formula & symmetry & method & anisotropic Eliashberg T_c [K] \\
\hline
Li2BaMg2Si2 & R-3m, #166 & anisotropic Eliashberg theory in PBEsol & 0.0 \\
YRhSn2 & Cmcm, #63 & anisotropic Eliashberg theory in PBEsol & 1.1 \\
Au2HgTl2Bi & R3m, #160 & anisotropic Eliashberg theory in PBEsol & 1.3 \\
Sc2GeB2 & P-6m2 & anisotropic Eliashberg theory in PBEsol & 6.8 \\
Nb2BN & Cmcm, #63 & anisotropic Eliashberg theory in PBEsol & 8.4 \\
LiScRuSn & F-43m, #216 & anisotropic Eliashberg theory in PBEsol & 1.2 \\
BaPt3Ge & P4mm, #99 & anisotropic Eliashberg theory in PBEsol & 0.0 \\
NbRu2Zn & Fm-3m & anisotropic Eliashberg theory in PBEsol & 1.2 \\
ScNi2Si2 & I4/mmm & anisotropic Eliashberg theory in PBEsol & 0.2 \\
LaRhIr2Ga2 & Cmmm, #65 & anisotropic Eliashberg theory in PBEsol & 5.4 \\
BaGeSi & P3m1, #156 & anisotropic Eliashberg theory in PBEsol & 0.0 \\
MoCu2Ga4 & I4/mmm & anisotropic Eliashberg theory in PBEsol & 0.2 \\
RaSr2Ca & Fm-3m, #225 & anisotropic Eliashberg theory in PBEsol & 0.0 \\
MgHg3 & Pm-3m, #221 & anisotropic Eliashberg theory in PBEsol & 2.3 \\
Tl2PbSe3 & I4/mmm & anisotropic Eliashberg theory in PBEsol & 4.4 \\
TiCuSn & P6_3mc, #186 & anisotropic Eliashberg theory in PBEsol & 0.0 \\
Ti2Cd & I4/mmm & anisotropic Eliashberg theory in PBEsol & 0.5 \\
Y2NbRu3 & P63/mmc & anisotropic Eliashberg theory in PBEsol & 10.4 \\
AcAu2 & P6/mmm, #191 & anisotropic Eliashberg theory in PBEsol & 0.2 \\
Hf2BTe & P63/mmc & anisotropic Eliashberg theory in PBEsol & 0.9 \\
Ac2Cu & P-3m1, #164 & anisotropic Eliashberg theory in PBEsol & 3.5 \\
RaAgAu & Pmmm, #47 & anisotropic Eliashberg theory in PBEsol & 0.0 \\
ZrBeGe & P6_3/mmc, #194 & anisotropic Eliashberg theory in PBEsol & 0.0 \\
BiPtBr & P4/nmm, #129 & anisotropic Eliashberg theory in PBEsol & 1.6 \\